Simulation summary

Ru₃Ni₃Ge₂Si₂ (Cm)
functional: r2SCAN meta-GGA
shortest Ru–X distance (X in the first shell): 2.392 Å
distance from Ru to its farthest first-shell neighbor: 3.227 Å

RuPd2NiSi4 (Pm)
functional: r2SCAN meta-GGA
shortest Ru–X distance (X in the first shell): 2.424 Å
distance from Ru to its farthest first-shell neighbor: 2.511 Å

RuPd₃Ge₄ (Pm)
functional: r2SCAN meta-GGA
shortest Ru–X distance (X in the first shell): 2.439 Å
distance from Ru to its farthest first-shell neighbor: 2.600 Å

La₄Ru₄AlGa (C2)
functional: r2SCAN meta-GGA
shortest Ru–X distance (X in the first shell): 2.578 Å
distance from Ru to its farthest first-shell neighbor: 3.234 Å